Computed values

Formula & Space group & Theory & Result & expt. \\
\hline
ScRuIn$_5$ & P4/mmm & r2SCAN meta-GGA & 5p orbital population per In atom (occupied states) 2.0; DOS-weighted average of E − E$_F$ over occupied In 5p states -3.43 eV & - \\
Zr$_2$ON$_2$ & P1 & r2SCAN meta-GGA & distance between the nearest zirconium and nitrogen atoms 2.09 Å; distance between the nearest zirconium and oxygen atoms 2.12 Å & - \\
V4O7F5 & P1 & r²SCAN+U & distance between the nearest vanadium and oxygen atoms 1.61 Å; distance between the nearest vanadium and fluorine atoms 1.86 Å & - \\
BaAgCr$_2$O$_8$ & P$\bar{1}$ & r2SCAN meta-GGA & cell volume per atom 14.2 A^3/atom & - \\
fluorosilane & P2$_1$/c & r²SCAN+rVV10 & ΔE$_{hull}$ 32 meV per atom; cohesive energy 3.36 eV per atom; crystallographic density D$_x$ 1.34 g/cm³ & - \\
C$_{14}$H$_{12}$CdN$_4$OS$_2$ & C2/c & r²SCAN+rVV10 & single-crystal elastic constant C44 9.6 GPa; single-crystal elastic constant C55 12.6 GPa; single-crystal elastic constant C66 8.3 GPa; single-crystal elastic constant C15 8.0 GPa; single-crystal elastic constant C25 2.4 GPa; single-crystal elastic constant C35 7.0 GPa & - \\
Rh4SnSi3 & Pm & r2SCAN meta-GGA & average Bader charge of Rh -0.75 e; average Bader charge of Sn 0.69 e; average Bader charge of Si 0.78 e & - \\
RbCoMnCl$_6$ & P1 & r²SCAN+U+rVV10 & ΔE$_{hull}$ 55 meV per atom; crystallographic density D$_x$ 2.76 g/cm³ & - \\
Rb$_3$SeI & Pnma & r²SCAN+rVV10 & 4p orbital population per Rb atom (occupied states) 6.0; occupied Rb 4p band center relative to the valence band maximum -11.10 eV; 4p orbital population per Se atom (occupied states) 5.4; occupied Se 4p band center relative to the valence band maximum -0.26 eV; 5p orbital population per I atom (occupied states) 5.7; occupied I 5p band center relative to the valence band maximum -2.73 eV & - \\
Ti$_2$AsTe$_6$ & C2/m & r²SCAN+rVV10 & colour parameter L* 68; a* value 2; b* (CIELAB color) -5; C*$_{ab}$ 6 & - \\
K$_2$MnI$_2$Br$_4$ & C2/m & r²SCAN+U+rVV10 & 3p orbital population per K atom (occupied states) 6.0; DOS-weighted average of E − E$_F$ over occupied K 3p states -12.67 eV; 3d orbital population per Mn atom (occupied states) 5.2; DOS-weighted average of E − E$_F$ over occupied Mn 3d states -4.11 eV; 5p orbital population per I atom (occupied states) 5.3; DOS-weighted average of E − E$_F$ over occupied I 5p states -1.29 eV & - \\
PtAuSb & C2/m & r2SCAN meta-GGA & distance between the nearest platinum and antimony atoms 2.66 Å; distance between the nearest platinum and gold atoms 2.80 Å & - \\
C14H4N2O8Zn2 & P42/mnm & r²SCAN+rVV10 & single-crystal elastic constant C11 31.4 GPa; single-crystal elastic constant C12 31.7 GPa; single-crystal elastic constant C13 32.2 GPa; single-crystal elastic constant C33 98.5 GPa; single-crystal elastic constant C44 0.7 GPa; single-crystal elastic constant C66 34.8 GPa & - \\
LaVSe$_3$ & Pnma & r2SCAN meta-GGA & saturation magnetisation μ_0M_s 0.20 T & - \\
Ra$_2$La$_2$Mn$_4$O$_{11}$ & Cmmm & r²SCAN+U & effective mass of electrons along the crystallographic c axis 0.23 m_0; electron effective mass along [100] 2.2 m_0; electron m* (∥ b) 41 m_0 & - \\
sodium & Im$\bar{3}$m & r2SCAN meta-GGA & plasma energy ħω_p 6.11 eV; Fermi-surface rms average of v$_F$ 10.9 ×10⁵ m/s; λ × ρ$_0$ 14.3 ×10⁻¹⁶ Ω m² & plasma energy = 5.71 eV (bcc, optical) \\
Rb$_2$NpBr$_4$Cl$_2$ & C2/m & r²SCAN+rVV10 & total magnetic moment per atom 0.33 μB per atom & - \\
Mg$_2$CuIn$_2$ & Ibam & r2SCAN meta-GGA & ΔH$_f$ -0.05 eV per atom & - \\
Zr2InS & R3m & r2SCAN meta-GGA & distance between the nearest zirconium and sulfur atoms 2.52 Å; distance between the nearest zirconium and indium atoms 3.10 Å & - \\
Ni$_{12}$Sn$_3$Sb & P4/mmm & r2SCAN meta-GGA & plasma energy ħω_p 2.16 eV; Fermi-surface rms average of v$_F$ 3.01 ×10⁵ m/s; λ × ρ$_0$ 33.1 ×10⁻¹⁶ Ω m²; minimum plasma frequency 1.86 eV; maximum Drude plasma frequency 2.30 eV; electrical resistivity times electron mean free path (ρ·λ) for transport along the best axis 28.7 ×10⁻¹⁶ Ω m² & - \\
Sc5Pd2 & Cccm & r2SCAN meta-GGA & D(E$_F$) 0.79 per eV per atom & - \\
Cr$_2$Fe & Fmmm & r2SCAN meta-GGA & distance between the nearest chromium and iron atoms 2.53 Å & - \\
NbV$_2$Rh & P4$_2$/mmc & r2SCAN meta-GGA & ε″ (interband, 3 eV) 18; ε″ (interband, 5 eV) 9.7 & - \\
CaCo2GeAs & I4mm & r2SCAN meta-GGA & N_3d(E$_F$) of Ca in states/(eV·Ca atom) 0.25; N_3d(E$_F$) of Co in states/(eV·Co atom) 0.72; N_4s(E$_F$) of Ge in states/(eV·Ge atom) 0.031; N_4p(E$_F$) of Ge in states/(eV·Ge atom) 0.21; N_4s(E$_F$) of As in states/(eV·As atom) 0.021; N_4p(E$_F$) of As in states/(eV·As atom) 0.24 & - \\